DFT results

Task: estimate the GGA-PBEsol result for Ge5STe4 (R-3m).
Answer: E_f -0.11 eV/atom

Task: estimate the PET-OMat-S (machine-learned potential) result for hexagonal PtNi7 (P-6m2).
Answer: E_f 0.00 eV/atom

Q: What does BEEF-vdW give for tetragonal LaCoIn6 (P4/mmm)?
A: The E_f is -0.10 eV/atom.

Q: What does GGA-PBEsol give for cubic Lu2NO (Fd-3m)?
A: The E_f is -2.46 eV/atom.